DFT results

crystal & case & method & remark & IR intensity per cell with the field normal to the surface [km/mol] \\
\hline
bare silicon (001) surface with a 2×1 reconstruction & band of the symmetric C-H stretch of CH3 bonded to Si (one mode per cell) at the reacting site after the step SiH3CH3(g) → SiH2CH3* + H* (at the two atoms of one dimer (bare Si and bare Ge)), supercell cross-section 2.4 nm² & GGA-PBEsol & not checked against measurements; the product may have lower forms & 0.0 \\
hydroxylated α-cristobalite SiO$_{2}$(101) (single silanols, 4.9 OH/nm²) & band of the twist of CH2 bonded to C and Si (mixed with the rock of CH3 bonded to C; the lower in wavenumber of 2 such; one mode per cell) at the reacting site after the step O-H* + Si(nPr)(OMe)3 → O-Si(nPr)(OMe)2* + MeOH, supercell cross-section 1.6 nm² & rev-vdW-DF2 & not checked against measurements; the product may have lower forms & 3.4 \\